Computed values

scalar-relativistic LDA gives an isolated neutral Ne–Co atom pair (lowest potential curve found, separated-atom asymptote set to zero) (remark: not checked against measurements) an interaction energy at a separation of 1.6 Å of 1.778 eV, an interaction energy at a separation of 1.8 Å of 0.676 eV, an interaction energy at a separation of 2 Å of 0.220 eV, an interaction energy at a separation of 2.2 Å of 0.051 eV, an interaction energy at a separation of 2.4 Å of -0.013 eV and an interaction energy at a separation of 2.6 Å of -0.037 eV. DD-RSH-CAM predicts that a substitutional Br impurity at the O site (BrO) in alpha-quartz SiO2 (remark: a charge may not be stable; this method missed its lab check on levels) has an emission linewidth at 300 K for hole capture by the 0 charge state of 1.16 eV. TASK on r2SCAN+rVV10 geometries predicts that a short-circuited Al(111)/wurtzite Al0.67Sc0.33N(0001)/Al(111) capacitor (8 cation planes thick, ordered alloy with zigzag chains of the rarer cation, fcc Al strained to fit the film, abrupt single-domain model, with 1 N added for each outermost cation at its top interface, polarized toward the top interface) (remark: the same calculation in HSE06 missed its lab check; an electrode reconstructed; a band edge is near the Fermi level in r2SCAN+rVV10, so carriers may spill into the film) has a Φ_n (P pointing away from the interface) of 1.01 eV, an electron barrier Φ_e at the interface with positive bound polarization charge of 0.32 eV, a p-type SBH (polarization away from the interface) of 2.79 eV and a hole barrier height for polarization directed toward the interface of 3.49 eV. r2SCAN+rVV10 predicts that Br/Si(100), coverage 13.5 Br nm⁻², adsorbed on the clean p(2×2) buckled-dimer reconstruction (simulation cell with a 1.18 nm² cross-section parallel to the surface) (remark: a rebuilt layer, which a real surface needn't reach) has a mean net atomic charge (Bader) before modification, surface Si that gains 1 added Br neighbours of -0.17 e, a mean QTAIM (Bader) atomic charge of surface Si in the modified surface, 1 added Br attached of 0.55 e, an avg. Si-Si back bond length, surface before modification, intact bonds, surface Si with 1 added Br of 2.355 Å and a mean d(Si–Si) of intact back bonds, post-modification, surface Si with 1 added Br of 2.355 Å. HSE06 predicts that the (-111) twin boundary in the monoclinic phase of HfO2 (remark: not checked against measurements) has a work of separation of 1.32 J/m². PBEsol on r2SCAN+rVV10 geometries gives the anatase polymorph of TiO2 with 2 Ga and 2 Ta incorporated substitutionally at Ti sites for every 8 formula units (lowest-energy configuration found, relaxed to zero stress, space group C2/m, parent anatase axes with a ≤ b) (remark: not checked against measurements) an average BEC of Ta along a of 6.02 e, a ⟨Z*_bb⟩ of Ta of 5.76 e, an average Born effective charge of Ta along the c axis of 6.63 e, an average BEC of O along a of -2.88 e, a ⟨Z*_bb⟩ of O of -2.82 e and an average Born effective charge of O along the c axis of -2.57 e. ωB97M-V//ωB97X-D3(BJ) predicts that the gas-phase dissociation GaMe2(hfac)⁻ → GaMe(hfac) + CH3⁻ (hfac: hexafluoroacetylacetonato) (remark: not checked against measurements) has a dissociation energy D_0 of 4.89 eV. r2SCAN+rVV10//rev-vdW-DF2 gives the reaction MoO(acac)2* → MoO(acac)* + acac* on Mo(110) (acac: acetylacetonate) (remark: this method puts whole depositions too far uphill) an energy of reaction with all species adsorbed separately of -0.89 eV.